Calculated properties

r2SCAN+rVV10 predicts that the band of the bend of NH bonded to two Si (the lower in wavenumber of 2 such; one mode per cell) at the reacting site before the step N-H* + SiMe2(NMe2)2 → N-SiMe2(NMe2)* + HNMe2 on β-Si3N4(0001) covered with NH2 (6.0 nm⁻²) and NH (6.0 nm⁻²) (cell covering 1.5 square nanometres) (remark: less sure, as it couples to atoms that were held) has a relative contribution of the named vibration to the band of 79 %.
r2SCAN+rVV10 predicts that the band of the rock of CH3 bonded to N (mixed with the antisymmetric deformation of CH3 bonded to N; the highest in wavenumber of 3 such; 3 modes per cell) at the reacting site after the step Si-H* + Hf(NMe2)4 → Si-Hf(NMe2)3* + HNMe2 on Si0.5Ge0.5(100)-(2×1) at 1 ML H coverage (one H on each dimer atom) (cell covering 1.2 square nanometres) (remark: one random arrangement of the alloy; the product may have lower forms) has a relative contribution of the named vibration to the band of 58 %.
r2SCAN+rVV10 gives the band of the bend of OH bonded to Si (mixed with the Si-O stretch of OH bonded to Si; motion of the slab's own bonds; the 3rd highest in wavenumber of 3 such; one mode per cell) at the reacting site after the step O-H* + SiH3(NiPr2) → O-SiH3* + HNiPr2 on a-SiO2 surface at a coverage of 4.1 OH/nm² (cell covering 1.5 square nanometres) (remark: one small patch, and a learned potential made the glass; the product may have lower forms; less sure, as it couples to atoms that were held) a relative contribution of the named vibration to the band of 52 %.
r2SCAN+rVV10 predicts that the band of the Al-O stretch of OH bonded to two Al (mixed with the bend of OH bonded to two Al; motion of the slab's own bonds; 5 modes per cell) at the reacting site before the step O-H* + O-HfCl3* → (O)2HfCl2* + HCl (earlier: HfCl4 binds at O-H and loses Cl as HCl) on hydroxylated α-Al2O3(0001) with a bridging OH density of 15.3 nm⁻² (cell covering 1.4 square nanometres) (remark: less sure, as it couples to atoms that were held) has a relative contribution of the named vibration to the band of 46 %.
r2SCAN+rVV10 predicts that the band of the bend of NH bonded to Al and Hf (mixed with the rock of NH2 bonded to Al; the lower in wavenumber of 2 such; one mode per cell) at the reacting site after the step N-H* + Hf(NEtMe)4 → N-Hf(NEtMe)3* + HNEtMe on AlN(10-10) fully covered with Al–NH2 and N–H groups (one adsorbate per top-layer Al or N) (cell covering 0.9 square nanometres) (remark: noisy force constants; the product may have lower forms) has a relative contribution of the named vibration to the band of 32 %.
r2SCAN+rVV10 predicts that the band of the rock of GeH3 bonded to Si (mixed with the motion of the slab's own bonds; 2 modes per cell) at the reacting site after the step GeH4(g) → GeH3* + H* (at the two atoms of one dimer (bare Si and bare Si)) on adsorbate-free Si(001)-(2x1) (cell covering 2.4 square nanometres) (remark: the product may have lower forms) has a relative contribution of the named vibration to the band of 78 %.
r2SCAN+rVV10 predicts that the band of the skeletal bend at NH bonded to C and two Cu (mixed with the bend of NH bonded to C and two Cu; one mode per cell) at the reacting site after the step aniline → NHPh* + H* (aniline dissociates at a bond to H) on pristine Cu(111) slab (cell covering 0.9 square nanometres) (remark: the product may have lower forms) has a relative contribution of the named vibration to the band of 32 %.
r2SCAN+rVV10 predicts that the band of the rock of CH3 bonded to Si (mixed with the wag of SiH2 bonded to C and Ge; 2 modes per cell) at the reacting site after the step SiH3CH3(g) → SiH2CH3* + H* (at two bonded surface atoms (bare Ge and bare Ge)) on otherwise hydrogen-terminated Ge(110) surface (cell covering 1.4 square nanometres) (remark: the product may have lower forms) has a relative contribution of the named vibration to the band of 61 %.
r2SCAN+rVV10 predicts that the band of the skeletal bend at Hf bonded to five O (mixed with the Hf-O stretch of O bonded to C and two Hf; the lower in wavenumber of 2 such; 2 modes per cell) at the reacting site after the step O-H* + Hf(OMe)4 → O-Hf(OMe)3* + MeOH on hydroxylated m-HfO2(-111) surface (OH coverage: 2.3 nm⁻² terminal, 2.3 nm⁻² bridging) (cell covering 1.3 square nanometres) (remark: the product may have lower forms; less sure, as it couples to atoms that were held) has a relative contribution of the named vibration to the band of 44 %.
r2SCAN+rVV10 gives the band of the up-and-down vibration of H bonded to three Ru (one mode per cell) at the reacting site before the step NMe2* + H* → HNMe2 (earlier: HNMe2 dissociates at a bond to H) on pristine Ru(0001) slab (cell covering 1.0 square nanometres) a relative contribution of the named vibration to the band of 77 %.
r2SCAN+rVV10 gives the band of the torsion of OH bonded to Ga (mixed with the skeletal bend at Ga bonded to four O; the lower in wavenumber of 2 such; 3 modes per cell) on hydroxylated β-Ga2O3(010) (5.8 terminal OH/nm², 5.8 bridging OH/nm²) (cell covering 1.4 square nanometres) (remark: noisy force constants; less sure, as it couples to atoms that were held) a relative contribution of the named vibration to the band of 57 %.